Computed values

HSE06 with spin-orbit coupling where it matters, averaged at 300 K, over all directions gives MgPH in P21/m an avg. m<sub>h</sub>* at the HSE06 level of 0.84 m_0. DFT (r2SCAN) predicts that the W<sub>26</sub>C<sub>27</sub>(001) surface in No. 38 has a surface formation energy of 3.49 J/m2.